SiH3(NiPr2) adsorbed on β-Si3N4(0001) with 6.0 NH2 and 6.0 NH per nm², coverage 0.67 per nm², intact; r²SCAN+rVV10; adsorbate net charge from Bader analysis -0.01 e; VL shift upon adsorption -0.06 eV
amorphous Ga-Zn-O with Ga:Zn = 1:2, Zn atom (bonded to 4 O; 3.88 Å from the defect) at interstitial H (charge +1; as a hydroxyl; nearest metals Zn at 2.5 Å, Zn at 2.5 Å, Zn at 2.5 Å, Zn at 2.9 Å and Ga at 2.9 Å); r2SCAN (remark: such values missed their lab check; a learned potential made the glass); C_Q(⁶⁷Zn) 36.9 MHz; EFG asymmetry parameter η 0.43
gas-phase reaction Rh(Me-amd)(cod) → Rh(cod) + Me-amd, Me-amd: N,N'-dimethylacetamidinato, cod: 1,5-cyclooctadiene; CCSD(T)//PBE0-D3(BJ) (remark: not checked against measurements; the program warned about an electronic state); reaction enthalpy for bond cleavage at 298 K 415.2 kJ mol⁻¹
Rh (rhodium), C interstitial migration, path: the lowest for long-range travel; PBEsol (remark: this method missed its lab check); pressure derivative of the migration barrier, dE_m/dP 2.8 Å³; minimum ∂E$_{m}$/∂ε$_{biax}$ over orientations, (111) plane, tensile strain positive -250 meV/%; dE_m/dε for in-plane biaxial strain, (111) plane (ε > 0 in tension, max. over orientations) -17 meV/%; strain derivative of the migration barrier for uniaxial stress along [100] (tensile strain positive) -20 meV/%
the gas-phase dissociative ionization e⁻ + HCO → CO⁺ + H + 2 e⁻; ωB97M-V//ωB97X-D3(BJ) (remark: not checked against measurements); thermochemical threshold E$_{th}$(0 K) 14.83 eV
lone Ag atom on unsupported monolayer 1H-MoS$_{2}$ with one S vacancy on the upper face, under 4% in-plane biaxial tension, where it lands from above; r²SCAN+rVV10; q$_{Bader}$(Ag) 0.07 e; Ag magnetic moment (Hirshfeld) 0.06 μ_B; total magnetisation 1 μ_B; shortest Ag-Mo distance 2.79 Å
reaction 6 Al(CH3CH(CH2)CH3)3(g) + Ru(CO)4(g) → RuAl6(s) + 9 CH3CH(CH3)CH3(g) + 9 CH3C(CH2)CH3(g) + 4 CO(g); ωB97M-V with measured sublimation enthalpies and rev-vdW-DF2's formation energy of the solid (remark: this method missed its lab check); enthalpy of reaction at 298 K -0.99 eV
the gas-phase dissociation IrFCl2 → IrFCl + Cl; CCSD(T)//ωB97X-D3(BJ) (remark: not checked against measurements); BDE(0 K) 2.43 eV
Pt on Se's site in free-standing monolayer 2H-WSe2; rev-vdW-DF2 (remark: not checked against measurements); formation energy when neutral (from fcc Pt and solid Se) 2.63 eV
rearranged form of amorphous SiO2 with F, one impact of a neutral 25 eV Cl atom, incident along the normal, on a line that passes 0.56 Å from F 1.4 Å below the top and 0.92 Å from Si 2.3 Å below the top, slab at 0 K, depths below the host's highest atom, negative above it; r²SCAN molecular dynamics (remark: one trajectory, not a mean; a learned potential made the glass); slab KE at t = 39.7 fs 13.23 eV; slab KE at t = 60.7 fs 12.27 eV; slab KE at t = 102.2 fs 6.07 eV; slab KE at t = 140.7 fs 5.37 eV; slab KE at t = 176.7 fs 5.96 eV; slab KE at t = 218.7 fs 5.65 eV
gas-phase reaction Bi(NMe2)3 + H2O → Bi(NMe2)2(OH) + HNMe2; transition-state theory on r²SCAN-D4//PBE0-D3(BJ) (remark: not checked against measurements; the barrier from the reactants' complex may be much higher); common logarithm of the pseudo-unimolecular rate constant in s⁻¹ at 200 °C with the co-reactant at 100 Pa 3.9; common logarithm of the pseudo-unimolecular rate constant in s⁻¹ at 300 °C with the co-reactant at 100 Pa 3.7; common logarithm of the pseudo-unimolecular rate constant in s⁻¹ at 400 °C with the co-reactant at 100 Pa 3.5
reactant complex of the gas-phase reaction Hf(CH3)2Cp2 + Si(OH)2(OSiH3)2 → Hf(OSi(OH)(OSiH3)2)(CH3)Cp2 + CH4, singlet; second reactant: a molecular model of a geminal silanol; surface modeled: silica; ωB97M-V//ωB97X-D3(BJ) (remark: not checked against measurements); H(298 K) − ΣH(free reactants, 298 K) -30.6 kJ mol⁻¹
gas-phase reaction Se(NEtMe)2 → SeH(NEtMe) + MeN=CHMe; ωB97M(2)//PBE0-D3(BJ) (remark: not checked against measurements); ΔrH(298 K) 35.3 kJ mol⁻¹
monoclinic hafnium oxide, $\mathrm{As_{O}}$, on the O site with 3 Hf neighbours at a mean 2.08 Å, net spin 1 μB at charge 0 and 0 μB at charge -1; r2SCAN (remark: one charge is never the lowest (negative U); the host also self-traps holes; such values missed their lab check); spectral width of the emission at T = 0 K (h⁺ capture, initial q = -1) 0.47 eV
amorphous In-Ga-Zn oxide (In:Ga:Zn = 4:1:1), O atom (bonded to 1 In and 3 Zn; 2.60 Å from the defect) at interstitial H (charge -1; as H on metal; nearest metals Zn at 1.7 Å, Ga at 1.7 Å, Zn at 2.3 Å, Zn at 2.7 Å and Ga at 3.1 Å); r2SCAN (remark: such values missed their lab check; a learned potential made the glass; usually not the lowest form at this charge); electric quadrupole coupling constant C_Q of the O-17 nucleus 2.15 MHz; EFG asymmetry parameter η 0.59
gas-phase dissociative ionization e⁻ + Ni(CO)(CNMe) → Ni(CNMe)⁺ + CO + 2 e⁻, CNMe: methyl isocyanide; ωB97M-V//ωB97X-D3(BJ) (remark: not checked against measurements; unsure, as CCSD(T) disagrees); thermochemical threshold E$_{th}$(0 K) 7.65 eV